Calculated properties

formula, system, method, remark, Ns↑ − Ns↓ in the atom's PAW sphere [electrons], p component of the local spin magnetization in the PAW sphere [electrons], atomic d spin population ρd within the PAW radius [electrons]
InGaZnO₄ quenched into the amorphous state at 3 K ps⁻¹, "In atom (neighbours O at 2.15, 2.16, 2.19, 2.19, 2.26 and 2.35 Å; nearest metal In at 3.30 Å; 4.85 Å from the defect) at an O vacancy (charge +1; the missing O was bonded to 1 In, 1 Ga and 2 Zn; nearest metals In at 1.7 Å, Ga at 2.0 Å, Zn at 2.3 Å, Zn at 2.6 Å and Ga at 3.5 Å)", HSE06 on r2SCAN geometries, a learned potential made the glass; this form is never the stable one in HSE06, 0.002, 0.000, 0.000